crystal; symmetry; system; measured; functional; remark; ε_s
MgZn5O6; P-3m1; at 3 GPa; -; r2SCAN; -; 19
Zn2PBr; I-42d, tetragonal; -; -; r²SCAN+D3(BJ)-ATM; -; 12
BaIn2O4; Fd-3m, cubic; under 3 GPa pressure; -; r2SCAN; -; 10
ZnZrF6; R-3; +1.6% uniaxial strain along [0001]; -; PBEsol; -; 7
Li3H3I2ClBr3; Cm, monoclinic; under biaxial strain of +1% in the (001) plane, other dimensions fixed; -; PBEsol; -; 6
BaMg2As2O8; R-3, rhombohedral; under 6 GPa pressure; -; r2SCAN; -; 8
RaSnF6; R-3; at 6 GPa; -; r2SCAN; -; 7
Sr2SeF2; I4/mmm, tetragonal; -; -; PBEsol; -; 12
YTlSe2; P63/mmc; +2% biaxial strain in the (0001) plane, other dimensions held; -; PBEsol; -; 24
Mg2ZnO3; P-3m1; -; -; r2SCAN; -; 14
hexagonal Y2O3; P-3m1, trigonal; under biaxial strain of +2.4% in the (0001) plane, other dimensions fixed; unstrained Y2O3 (cubic, Ia-3): static permittivity = 15; r2SCAN; -; 24
AlGa2PAs2; I-4m2, tetragonal; under uniaxial strain of +3% in the [100] direction, other dimensions fixed; -; PBEsol; doubtful; 14